{"compound": "an adlayer of AlF on Ir(100)", "system": "1.19 nm² cell", "method": "RPBE//rev-vdW-DF2", "remark": "not checked against measurements; lies above a mixture of thinner and denser layers in rev-vdW-DF2", "average adsorption energy per adsorbate at a coverage of 5.0 nm⁻² (negative if bound) [eV]": -3.72}
{"compound": "AlF adsorbed on Rh(100)", "system": "periodic surface cell of 1.16 square nanometres", "method": "rev-vdW-DF2", "remark": "not checked against measurements", "average adsorption energy per adsorbate at a coverage of 12.0 nm⁻² (negative if bound) [eV]": -3.70, "average adsorption energy per adsorbate at a coverage of 13.8 nm⁻² (negative if bound) [eV]": -3.58}
{"compound": "adlayer of AlF on the Al termination of NiAl(100)", "system": "periodic surface cell of 1.0 square nanometres", "method": "optB88-vdW//rev-vdW-DF2", "remark": "not checked against measurements", "average adsorption energy per adsorbate at a coverage of 1.0 nm⁻² (negative if bound) [eV]": -2.43, "average adsorption energy per adsorbate at a coverage of 4.0 nm⁻² (negative if bound) [eV]": -2.16, "average adsorption energy per adsorbate at a coverage of 8.0 nm⁻² (negative if bound) [eV]": -2.20, "average adsorption energy per adsorbate at a coverage of 10.0 nm⁻² (negative if bound) [eV]": -2.16, "average adsorption energy per adsorbate at a coverage of 11.0 nm⁻² (negative if bound) [eV]": -2.10, "average adsorption energy per adsorbate at a coverage of 12.1 nm⁻² (negative if bound) [eV]": -1.93}
{"compound": "an adlayer of AlCl on Al-terminated D023-ZrAl3(110)", "system": "1.47 nm² cell", "method": "optB88-vdW//rev-vdW-DF2", "remark": "not checked against measurements", "average adsorption energy per adsorbate at a coverage of 0.7 nm⁻² (negative if bound) [eV]": -1.75, "average adsorption energy per adsorbate at a coverage of 2.7 nm⁻² (negative if bound) [eV]": -1.97, "average adsorption energy per adsorbate at a coverage of 4.1 nm⁻² (negative if bound) [eV]": -1.95, "average adsorption energy per adsorbate at a coverage of 5.4 nm⁻² (negative if bound) [eV]": -1.96, "average adsorption energy per adsorbate at a coverage of 6.8 nm⁻² (negative if bound) [eV]": -1.92, "average adsorption energy per adsorbate at a coverage of 8.2 nm⁻² (negative if bound) [eV]": -1.87}
{"compound": "an adlayer of NO on Si/Ti-terminated Ti5Si3(0001)", "system": "1.44 nm² cell", "method": "r²SCAN+rVV10//rev-vdW-DF2", "remark": "not checked against measurements; the surface itself rearranges; at best metastable in rev-vdW-DF2; run without spin, with rev-vdW-DF2's change with spin added; the program warned about an electronic state; may be far too high, as forms that rebuild the surface were set aside", "average adsorption energy per adsorbate at a coverage of 9.0 nm⁻² (negative if bound) [eV]": -2.62}
{"compound": "layer of adsorbed P(CH3)3 on the Al/Cu-terminated (101) facet of θ-CuAl2", "system": "periodic surface cell of 1.41 square nanometres", "method": "RPBE//rev-vdW-DF2", "remark": "not checked against measurements", "average adsorption energy per adsorbate at a coverage of 0.7 nm⁻² (negative if bound) [eV]": -0.37, "average adsorption energy per adsorbate at a coverage of 1.4 nm⁻² (negative if bound) [eV]": -0.30, "average adsorption energy per adsorbate at a coverage of 2.1 nm⁻² (negative if bound) [eV]": -0.15, "average adsorption energy per adsorbate at a coverage of 2.8 nm⁻² (negative if bound) [eV]": 0.03}